| Compound | Space group | System | Theory | Result |
|---|---|---|---|---|
| (0 1 0) CaSr5O6 surface | C2/m | thickness t = 10.8 Å | hybrid DFT (HSE06) | calculated electronic band gap 2.87 eV |
| AgNi3Rh2Al2 | P-4m2 | - | mBEEF | magnetic moment per atom 0.22 μB per atom |
| CoPdP | P4/nmm | (100) surface, 5.3 Å film | TM | calculated electronic band gap 0.00 eV |
| Hf2N | Pnnm | - | DFT (r2SCAN) | cell parameter a 5.183 Å; lattice constant b 5.492 Å; c 3.229 Å |
| HgCdSSe | Pm | Zn substituting for Cd (site 1 of 2), substitution level 1/8 | DFT (r2SCAN) | calculated maximum gap around the Fermi energy 0.337 eV; calculated energy gap between occupied and unoccupied states 0.337 eV |
| CoAuNa4O5 | Cmcm | neutral O vacancy (3-fold site), 44-atom host supercell | r²SCAN+rVV10 | net μ_spin per cell 14 μB; maximum spin magnetic moment on a single atom 2.811 μB |
| (11-20) Al3InAs4 surface | P3m1 | thickness t = 4.1 Å | hybrid DFT (HSE06) | E_vac − E_VBM 6.09 eV |
| Al3PSb2 | P3m1 | neutral Al vacancy (site 3 of 6), 36-atom host supercell | r²SCAN+rVV10 | maximum spin magnetic moment on a single atom 0.376 μB |
| (1 1 0) AlGa2Sr surface | Pnma | thickness t = 9.1 Å | PET-OMat-S (machine-learned potential) | surface formation energy 0.72 J/m2 |
| Pb4SnSe2Te3 | Imm2 | (010) surface, 12.6 Å film | DFT (PBEsol) | calculated electronic band gap 0.74 eV |
| NiCo4Nb | F-43m | neutral Ni-on-Co antisite defect, 24-atom host supercell | DFT (LDA) | DOS within ~0.4 eV of EF 1.538 states/eV per atom; spin polarization near EF -50.06 %; net μ_spin per cell 14.34 μB; maximum spin magnetic moment on a single atom 0.980 μB |
| (1 1 0) Au4NiY5 surface | P4/mmm | thickness t = 7.5 Å | DFT (r2SCAN) | mean nearest-neighbor separation 2.949 Å; separation of the film's two opposite outermost atomic planes 5.124 Å; shortest interatomic distance d_min 2.666 Å |